We ran r²SCAN+rVV10 on K2UPuS4 in P2/m and found that its μ0M is 0.43 T and its spin polarization at the Fermi level is 100 %.
We ran r2SCAN on Pt6Cu3Al in P2_1/m, monoclinic and found that its DOS at EF is 0.59 per eV per atom.
When CaScAl in P6_3/mmc, hexagonal is calculated with r2SCAN, the cell volume per atom is 25 Å³/atom.
When TmCuGe in P6_3/mmc, hexagonal is calculated with r2SCAN, the ε2^inter(0.5 eV) is 8.3, the ε2^inter(0.75 eV) is 7.4, the ε2^inter(1 eV) is 47, the ε2^inter(1.25 eV) is 40, the ε2^inter(1.5 eV) is 24 and the ε2^inter(2 eV) is 24.
When MgNiGa4 in Cmcm, orthorhombic is calculated with r2SCAN, the DOS at EF is 0.30 per eV per atom.
We ran r²SCAN shifted to the HSE06 gap on MgCdS2 in I-42d, tetragonal and found that its RI (long-wavelength limit) is 2.12, its electronic part of the relative permittivity (εel) is 4.49, its refractive index n (λ = 589 nm) is 2.21, its long-wavelength refractive-index anisotropy is 0.009, its refractive-index anisotropy at 589 nm is 0.010 and its Abbe coefficient is 17.
We ran r2SCAN on Ni2CoSe4 in P-1 and found that its calculated Eg is 0.0 eV.
We ran r²SCAN+rVV10 on Ag2WS4 in P-42m, tetragonal and found that its Pugh's ductility index (B/G) is 1.99, its vl is 2.66 km s⁻¹, its vt is 1.46 km s⁻¹, its average acoustic velocity is 1.62 km s⁻¹, its θD is 163 K and its κL,min is 0.35 W/m·K.
We ran r2SCAN on Zr2Ti3Bi2 in C2/m (remark: metallic, and in good metals electrons carry most of the heat) and found that its Pugh's ductility index (B/G) is 1.90, its vl is 4.43 km s⁻¹, its vt is 2.47 km s⁻¹, its average acoustic velocity is 2.75 km s⁻¹, its θD is 293 K and its κL,min is 0.67 W/m·K.
When In4Ge in C2/m is calculated with r2SCAN (remark: metallic, and in good metals electrons carry most of the heat), the Pugh's ductility index (B/G) is 5.55, the vl is 2.78 km s⁻¹, the vt is 1.06 km s⁻¹, the average acoustic velocity is 1.20 km s⁻¹, the θD is 122 K and the κL,min is 0.32 W/m·K.
When Sc3Ga4 in I4/mmm, tetragonal is calculated with r2SCAN, the Sc 3d orbital occupancy per atom is 1.9, the DOS-weighted average of E − EF over occupied Sc 3d states is -1.75 eV, the Ga 4s orbital occupancy per atom is 1.1, the DOS-weighted average of E − EF over occupied Ga 4s states is -6.58 eV, the Ga 4p orbital occupancy per atom is 2.4 and the DOS-weighted average of E − EF over occupied Ga 4p states is -2.78 eV.
We ran r2SCAN on Ba3BiSc2O9 in P-3m1, trigonal and found that its total spin mag. moment incl. SO coupling is 1.00 μB per formula unit.
We ran r2SCAN on Pd8GaAl2 in Immm, orthorhombic and found that its (ρλ)_max (worst transport axis) is 19.9 ×10⁻¹⁶ Ω m².
We ran r2SCAN on TaNb6Sb in Amm2, orthorhombic and found that its Fermi-level DOS projected onto Ta 5d orbitals (per eV per Ta atom) is 0.82, its Fermi-level DOS projected onto Nb 4d orbitals (per eV per Nb atom) is 0.65, its Fermi-level DOS projected onto Sb 5s orbitals (per eV per Sb atom) is 0.044 and its Fermi-level DOS projected onto Sb 5p orbitals (per eV per Sb atom) is 0.16.
We ran r2SCAN on SrZnGaAl2 in Imm2 and found that its ε2^inter(0.5 eV) is 20, its ε2^inter(0.75 eV) is 34, its ε2^inter(1 eV) is 24, its ε2^inter(1.25 eV) is 19, its ε2^inter(1.5 eV) is 21 and its ε2^inter(2 eV) is 27.
We ran r2SCAN on La2Mg3Ni2Ga in Cm, monoclinic and found that its optical absorption per unit volume of a small spherical particle in water between 400 and 700 nm is 16 μm²/μm³ and its optical absorption per unit volume of a small spherical particle in water between 700 and 1350 nm is 5.1 μm²/μm³.
When K6Pd3Br4Cl8 in Amm2, orthorhombic is calculated with r²SCAN+rVV10 shifted to the HSE06 gap, the refractive index at 589 nm for light polarized along a is 1.65, the real part of the refractive index for E ∥ b at 589 nm is 1.89 and the refractive index at 589 nm for light polarized along c is 1.96.
When La2Ni7P4 in Pmn21 is calculated with r2SCAN, the La 5d orbital occupancy per atom is 2.4, the DOS-weighted average of E − EF over occupied La 5d states is -3.07 eV, the La 4f orbital occupancy per atom is 0.2, the DOS-weighted average of E − EF over occupied La 4f states is -2.12 eV, the Ni 3d orbital occupancy per atom is 8.9 and the DOS-weighted average of E − EF over occupied Ni 3d states is -2.24 eV.
We ran r2SCAN on CaSbO2I in P2_1/m, monoclinic and found that its E_hull is 14 meV atom⁻¹, its crystal binding energy relative to isolated atoms is 4.32 eV atom⁻¹, its ρ_calc is 4.79 g/cc and its E_form (SOC) is -1.995 eV atom⁻¹.
We ran r2SCAN on MnFeGa2 in P4/mmm and found that its second-order elastic constant C11 is 171 GPa, its second-order elastic constant C12 is 114 GPa, its second-order elastic constant C13 is 84.3 GPa, its second-order elastic constant C33 is 190 GPa, its second-order elastic constant C44 is 82.3 GPa and its second-order elastic constant C66 is 110 GPa.
When C4H8N10O2 in P-1 is calculated with r²SCAN+rVV10 shifted to the HSE06 gap, the refractive index at 589 nm in a direction 35° from the a axis is 1.51, the refractive index at 589 nm for light polarized at 27° to b is 1.83 and the refractive index at 589 nm in a direction 55° from the a axis is 2.24.
When Sr2Ir4Sn3Ge in P-4m2, tetragonal is calculated with r2SCAN, the (ρλ)_max (worst transport axis) is 66.8 ×10⁻¹⁶ Ω m².
We ran r2SCAN on Sc12Ni6Au in Im-3 and found that its total spin mag. moment incl. SO coupling is 2.81 μB per formula unit.
We ran r2SCAN on MgTaCo4 in F-43m and found that its average QTAIM atomic volume of Mg is 5.1 Å3, its average QTAIM atomic volume of Ta is 16.2 Å3 and its average QTAIM atomic volume of Co is 13.8 Å3.